PBE gives WSi (P-6m2) a mass per unit volume of 11.69 g/cm3, a ⟨dNN⟩ of 2.527 Å, an a of 3.144 Å, a lattice parameter c of 3.515 Å and a mean Si-site bond distance (CN = 6) of 2.527 Å.

PBE predicts that Mn₂S₃ (R-3c) (remark: not the ground state) has a mass per unit volume of 4.561 g/cm3, a ⟨dNN⟩ of 2.278 Å, an a of 5.718 Å, a lattice parameter c of 15.90 Å and a mean Mn-site bond distance (CN = 6) of 2.311 Å.